- LaZnSbN (No. 160): MACE-MPA-0 (machine-learned potential) E_f -0.8 eV per atom
- K2LiSb (R3m): DFT-LDA E_f -0.5 eV per atom
- ordered Hf₀.₅Ti₀.₅Si (No. 31): DFT-LDA (remark: doubtful: it includes the strain energy of another functional's geometry) E_f -0.9 eV per atom
- WPt₃Cu₂ (No. 123): PET-OMAD-S (machine-learned potential) E_f -0.2 eV per atom
- ScZrIr2 (Fm-3m): TM (remark: doubtful: it includes the strain energy of another functional's geometry) E_f -0.8 eV per atom
- CdZnSe2 (I-42d): MS2 (remark: doubtful: it includes the strain energy of another functional's geometry) E_f -0.6 eV per atom
- ScAu₂Zn (No. 225): r²SCAN E_f -0.6 eV per atom
- HfZrSn2Se4Te4 (C2/m): rVV10 E_f -0.6 eV per atom
- NbRh₂ (No. 227): optB86b-vdW E_f -0.2 eV per atom
- SnTiGe₂Te₂ (No. 99): HSE E_f -0.2 eV per atom
- Cs4AuCuAs2 (C2/m): MS1 E_f -0.4 eV per atom
- Zr₂NbIr (No. 40): HSE E_f -0.5 eV per atom